AM05 predicts that a neutral Ru-on-Fe antisite (next to 4 Fe and 4 Ru) in RuFe2Ga [F-43m] (32-atom cell, from the pure elements) (remark: doubtful: it includes the strain energy of another functional's geometry) has an E_f of 0.88 eV.
HSE gives tetragonal intermetallic Mn2FeNi [I-4m2, tetragonal] a net magnetization of 1.96 Bohr magnetons per atom.